Computed values

PBEsol predicts that NiCu2Al (P2/m) has a distance from copper to the closest atom in its first coordination shell of 2.486 Å and a first-shell Cu bond distance (max.) of 2.706 Å. PET-OMat-S (machine-learned potential) predicts that Ga$_5$InP$_6$ (P3m1, #156) has a formation energy from the elements of -0.37 eV per atom. rev-vdW-DF2 gives PbZnO$_2$ (R$\bar{3}$m, #166) a lattice parameter along the a axis of 3.579 Å, a c of 34.86 Å, a density of 7.848 g/cc and an avg. NN distance r$_{NN}$ of 2.160 Å. HSE06@PBE gives AgCd$_2$AlS$_4$ (Pmn2$_1$, #31) (+1% biaxial strain in the (001) plane) a calculated E$_g$ of 2.59 eV.